Simulation summary

With r2SCAN, we obtain for an orthorhombic BeTiSi(101) slab [Pnma] an electron work function of 4.9 eV.

With r2SCAN, we obtain for a trigonal Nb3HC2O(0001) slab [P-3m1] an electron work function of 5.5 eV.